formula, space group, system, method, DOS near E_F (about ±0.2 eV) [states/eV per atom]
(0001)-oriented Ga2Mg surface, "P6_3/mmc, hexagonal", 3.4 Å film, r2SCAN meta-GGA, 1.308